At the revPBE level, Ba₂ZrPbO₆ (P4/mmm, No. 123) shows a cell volume per atom of 16 Å³/atom.
At the PBE level, RhCo₃ (P6̄m2, No. 187) shows a cell volume per atom of 12 Å³/atom.